| Formula | Symmetry | Case | Functional | Remark | Result |
|---|---|---|---|---|---|
| Cl⁻ production by DEA to gas-phase TaCl5(NH3) with TaCl4(NH3) as the neutral fragment | - | - | ωB97M-V//ωB97X-D3(BJ) | not checked against measurements | thermochemical reaction threshold ΔE(0 K) 0.05 eV |
| gas-phase dissociative ionization e⁻ + BMe2(NEtMe) → BMe2 + NEtMe⁺ (rearranged) + 2 e⁻ | - | - | ωB97M-V//ωB97X-D3(BJ) | not checked against measurements | thermochemical reaction threshold ΔE(0 K) 10.48 eV |
| Cl at the position of one O atom in amorphous Al2O3 between Mo(110) electrodes | - | 1.8 Å from the electrode's outer plane at interface 1, at a site bonded to 1 Al + 3 Mo, 8.9×10¹³ per cm² | LAK | one site in one model; includes another atom's leaving its site; includes a wider rearrangement of the stack; not checked against measurements | formation energy at the metal gate Fermi level, chemical potentials from Cl2 and O2 molecules 3.62 eV |
| methylated amorphous SiO2 (a model of SiOCH), with 2.8 Si-CH3 and 1.4 OH per nm², carrying the product of O-H* + Ru(dmbd)(CO)3 → O-Ru(CO)3(dmbd·H)* | - | reaction Ru(CO)3(dmbd·H)* + H2 → RuH(CO)3* + dmbd·H2, 1.45 nm² cell | ωB97M-V//r2SCAN+rVV10 | not checked against measurements; a higher saddle may lie on the way; one patch of a glass that a learned potential made; the slab may have a lower form | activation barrier from the adsorbed state 1.07 eV; E_TS relative to the separated reactants 0.99 eV |
| low-density non-crystalline InGaZnO4 (mass density 5.53 g/cm³) | - | O vacancy holding one H (charge 0; as H on metal; the missing O was bonded to 1 In and 2 Ga; nearest metals Ga at 1.7 Å, In at 2.3 Å, Ga at 2.5 Å, Ga at 3.5 Å and Zn at 3.6 Å) | HSE06 on r2SCAN geometries | not checked against measurements; a learned potential made the glass; it may ionize in a larger cell; this form is never the stable one in HSE06 | In, Ga and H hyperfine-induced ESR width (SD of the full spectrum about its centre) 383.9 mT; overall ESR hyperfine broadening from In, Ga and H nuclei (standard deviation σ, single dominant nucleus excluded) 14.5 mT; participation ratio (PR) of the spin density as a fraction of a roughly 170-atom cell 0.039 |
| gas-phase ion-pair formation e⁻ + Ru(acac)3 → Ru(acac)2⁺ + acac⁻ + e⁻ | - | acac: acetylacetonato | r2SCAN-D4//ωB97X-D3(BJ) | not checked against measurements; an electronic state is unsure | thermochemical reaction threshold ΔE(0 K) 6.81 eV |
| W (110), bare | - | reaction Hf(NEtMe)4 → Hf(NEtMe)3* + NEtMe* (Hf(NEtMe)4 = tetrakis(ethylmethylamido)hafnium), 1.13 nm² cell | r2SCAN+rVV10 | crowded by its periodic images | net Bader charge of the reacting W atom at the TS 0.00 e; net Bader charge of the reacting Hf atom at the TS 2.14 e; net Bader charge of the reacting N atom at the TS -1.23 e |
| decomposition of CH3CH* into CH2CH* and H* over the Mo/Si-terminated (110) facet of MoSi2 in its tetragonal phase | - | - | optB88-vdW//rev-vdW-DF2 | the same calculation in rev-vdW-DF2 missed its lab check | activation energy from the adsorbed reactant 0.59 eV |
| wurtzite AlN with Mg on 8.33% of the cation sites and Hf on 8.33% of the cation sites | - | (0001) film at -1% biaxial strain, one quasi-random Al40Mg4Hf4N48 cell, single domain | r2SCAN+rVV10 | - | electronic (clamped-ion) part of the piezoelectric coefficient e33 -0.49 C m⁻²; ion-relaxation contribution to e33 2.17 C m⁻²; C33 (clamped-ion) 451 GPa |
| one Ag atom on free-standing monolayer 1H-MoS2 with two neighbouring empty S columns | - | where it lands | r2SCAN+rVV10 | - | Ag Bader charge 0.15 e; Hirshfeld moment on Ag 0.02 μ_B; total magnetisation 1 μ_B; r_min(Ag–Mo) 2.79 Å |
| reaction Ni(tmeda)Cl2* → Ni(CH3N(CH3)CH2CHN(CH3)CH3)Cl2* + H* on Al/Ni-terminated NiAl(110) | - | tmeda: tetramethylethylenediamine | harmonic transition-state theory on r2SCAN+rVV10//rev-vdW-DF2 | the same calculation in rev-vdW-DF2 missed its lab check on barriers; may be bound too weakly, as this method favours another spin | log10(k_f/s⁻¹) at 200 °C -8.6; log10(k_f/s⁻¹) at 300 °C -4.8; log10(k_f/s⁻¹) at 400 °C -2.1; log10 of the reverse rate coefficient in s⁻¹ per surface site at 300 °C, for unit coverages of the reacting species -7.1; log10 of the reactive sticking coefficient at 300 °C -9.2 |
| gaseous AlMe(SMe) | - | name: (methanethiolato)(methyl)aluminium | ωB97M-V//ωB97X-D3(BJ) | - | Al 3p weight in the hole orbital created by vertical ionization 35 %; Al 3s weight in the hole orbital created by vertical ionization 32 %; S 3p weight in the hole orbital created by vertical ionization 14 %; C 2p weight in the hole orbital created by vertical ionization 8 %; proportion of the orbital vacated on vertical ionisation lying outside the occupied shells of the free atoms 7 %; rms radius of the hole orbital for vertical ionization 1.9 Å |
| amorphous In3GaZn2O8 capped with amorphous Al2O3 | - | O atom (bonded to 1 N at 1.54 Å and 2 Al at 1.79 to 1.80 Å; bonded to the added N; 4.3 Å into the amorphous Al2O3 from the interface) at an O vacancy with added N (charge +1; 5.2 Å into the amorphous Al2O3 from the interface) in a stack | HSE06 ΔSCF | atoms' shifts narrowly missed their lab check; one small model of the interface; includes a wider rearrangement of the stack; includes this model's interface dipole | O 1s BE shift (reference: mean peak position inside the amorphous In3GaZn2O8, defect absent) 2.27 eV |
| bare (010)-oriented β-Ga2O3 surface | - | C atom (in C5H7O2; bonded to 3 H and C; one of 2 alike) of reacted acetylacetone (enol) (split into C5H7O2 (on Ga) and H (on O)), coverage 0.73 per nm² | r2SCAN on r2SCAN+rVV10 geometries | the surface is metastable, as it has a lower form; other products may be lower | ground-state QTAIM charge of C -0.07 e; Bader charge of C with the core hole (hole charge included) -1.16 e; core-hole-induced increase in the adsorbate's Bader electron count (overestimates CT) 0.13; full span of initial-state C 1s XPS shifts within the set of like atoms (highest − lowest) 0.31 eV |
| Au_i in amorphous As2Se3 | - | charge +1, mean over cells' lowest sites | DFT (r2SCAN) | a learned potential made the glass; the guest binds to a flaw of the glass in some cells | Au Bader charge 0.03 e; total magnetisation 0 μ_B |
| bare Si(100) slab with p(2×2) buckled dimer rows | - | etch step (*Si)2(*SiI)SiI → the surface without it + SiI2(g) (SiI2 leaving, with its neighbour's I; once the site has reacted with 1 I2), 1.18 nm² cell | r2SCAN+rVV10 | this method missed its lab check on barriers; for the first to leave a perfect terrace; it's only for a move to another site; the saddle may be that of another motion | ΔE‡ 3.08 eV; activation energy of the reverse reaction, measured from an intermediate 0.54 eV; overall barrier height with desorption, max(E_j − E_i) for state j after state i 5.69 eV |
| In-doped layered hexagonal AlN (8.33% of cation sites, layers held flat) | - | clamped to the wurtzite phase's (0001) plane at -3% biaxial strain, one quasi-random Al44In4N48 cell | DFT (r2SCAN) | not checked against measurements | a-axis lattice parameter 3.048 Å; lattice constant c 5.092 Å |
| amorphous SiN:H containing 20 at.% hydrogen (modeled as Si44N62H26) | - | reaction Si-N + H2O → Si-OH + H-N of one molecule with one Si-N bond, at one 1.8 Å bond picked as typical, with the attacked Si bonded to 4 N, and the leaving N to 3 Si at angles of 113° and 140° to the bond | rev-vdW-DF2 on r2SCAN+rVV10 geometries | not checked against measurements; the glass is a bond-switching model; includes a lasting rearrangement of the glass | encounter complex energy relative to the infinitely separated molecule and glass -0.23 eV |
| trisilylamine adsorbed on amorphous Si3N4 with 4.3 NH2 and 4.3 NH per nm² | - | coverage 0.86 per nm², intact | HSE06-D3//r2SCAN+rVV10 | not checked against measurements; one small patch, and a learned potential made the glass; the surface is metastable, as it has a lower form | adsorption energy (negative if bound) -0.91 eV |
| O in place of one Ni atom 5.2 Å below the ferromagnetic Ni(100) surface | - | O relaxes off the site | rev-vdW-DF2 | this method missed its lab check on pure metals | energy of substituting oxygen from gaseous H2O less H2 for nickel, with the removed atom going to ferromagnetic solid nickel 2.95 eV |
| TiN | Fm-3m | in uniaxial strain normal to (110), lateral lattice held | RPBE | past the first instability in r2SCAN | true stress at 27% tensile strain 51.2 GPa; true stress at 30% tensile strain 51.2 GPa; true stress at 33% tensile strain 51.0 GPa; true stress at 36% tensile strain 50.5 GPa; true stress at 39% tensile strain 49.9 GPa |
| SiC | P6_3mc | oxygen occupying the carbon site at a single Shockley fault with (4,2) stacking on the (0001) plane, 6H polytype, Zhdanov numbers counted towards the Si face, charge 0 | HSE06 on r2SCAN geometries | not checked against measurements; a lower structure may be missing | ΔE_seg (site adjacent to the fault plane, nearest position, negative = segregation favored) 0.062 eV; E_seg at the most stable site near the fault, negative for binding -0.139 eV |
| gas-phase dissociative electron attachment e⁻ + RhCp(CO)(OH2) → RhCp(CO)⁻ + H2O | - | - | PBE0-D3(BJ)//ωB97X-D3(BJ) | not checked against measurements | thermochemical reaction threshold ΔE(0 K) -0.78 eV |
| initially bare bixbyite Y2O3(111), after adsorbing 3.1 HCl per nm² | - | 1.94 nm² cell | r2SCAN+rVV10 | a rebuilt layer, which a real surface needn't reach | average Bader charge, before surface modification, on surface O atoms that receive 1 added H -1.45 e; mean atoms-in-molecules (AIM) Bader charge after the modification for surface O having 1 added H in its coordination shell -1.36 e; mean O–Y back-bond length before modification, for back bonds that stay intact, surface O bonded to 1 of the added H 2.202 Å; d_bb(O–Y), mean over intact back bonds, after modification, surface O bonded to 1 added H 2.424 Å |
| cubic diamond (C) | - | Mn on C's site, in its lowest form at each charge | DFT (r2SCAN) | - | relaxation volume ΔV_rel of the -1 charge state, Fermi energy at the valence band edge 9.1 Å3; relaxation volume ΔV_rel of the -1 charge state, Fermi energy at the conduction band edge 8.3 Å3; formation energy shift per percent of tensile biaxial (001) strain, q = -1, at E_F = E_V -457 meV/%; formation energy change per unit tensile strain under [110] uniaxial stress, q = -1, E_F at the valence band maximum -226 meV/% |
| GaP (gallium phosphide) | F-43m | P vacancy at the (111) coherent twin boundary, a rotation twin, charge +1, relative to its site in the bulk on the polar fault's lower-energy side | HSE06 on r2SCAN geometries (VASP) | not checked against measurements; uncertain by about 0.005 eV from the potential step across the fault | segregation energy in a hexagonally stacked layer 1.2 Å from the fault centre towards the cation face -0.017 eV; E_site (cubic stacking, 2.0 Å from the fault midplane toward the anion face) -0.051 eV |
| 2×1-reconstructed clean Si(001) | - | reaction PH3(g) → PH2* + H* (dissociative adsorption; PH2 goes to the Si atom and H to the Ge atom) at neighbouring atoms of two dimers in one row (bare Si and bare Ge), 2.36 nm² cell | r2SCAN+rVV10 | - | ZPE(TS) − ZPE(adsorbed state) -0.12 eV; zero-point vibrational energy (ZPVE) correction to the TS energy, relative to the separated reactants -0.02 eV; zero-point energy correction to the adsorption energy before reaction 0.10 eV |
| monoclinic HfO2 | P21/c | Al on Hf's site next to N on O's site, charge +1, spin 1/2, on the O site with 3 Hf at a mean 2.08 Å, about C1 symmetry, nucleus: O with 3 Hf at 2.05 to 2.13 Å, 2.64 Å from the atom with the most spin | hybrid DFT (HSE06) | this charge is never the stable one; the sign means little, as η is near 1 | C_Q(¹⁷O) -0.64 MHz; η_Q 0.91 |
| SiFCH3* → SiCH3* + F* on Ni/Si-terminated NiSi(111) | - | - | r2SCAN+rVV10//rev-vdW-DF2 | not checked against measurements | ΔE_r (each adsorbed species calculated separately) -1.06 eV |
| isolated Ni atom on suspended single-layer h-BN with a V_B defect whose 3 nearest-neighbour atoms are replaced by O | - | where it lands, in a periodic sheet of 71 atoms | HSE06+rVV10 on r2SCAN+rVV10 geometries | - | E_HOMO vs. vacuum level on the side with the atom -3.52 eV; LUMO energy referenced to vacuum at the atom-bearing face -1.76 eV |
| an interstitial O2 molecule in amorphous In2O3 | - | at a site beside a void where it rests at charge 0 as a triplet O2 molecule, with O bonded to In at 2.50 Å, and O bonded to no metal, Fermi level at the conduction band minimum, against O2 gas | DFT (r2SCAN) | a learned potential made the glass; not checked against measurements, and a related check on crystals missed; without dispersion; one site in one model | formation energy in charge state 0 1.16 eV; formation energy in charge state -1 0.12 eV |
| Hf2Si | I4/mcm | - | RPBE | not checked against measurements | Schottky formation energy per f.u. (isolated vacancies) 9.70 eV; antisite defect pair formation energy in the dilute limit, without binding energy 6.06 eV; Hf Frenkel defect formation energy per pair, non-interacting limit 10.90 eV; Si Frenkel defect formation energy per pair, non-interacting limit 6.81 eV |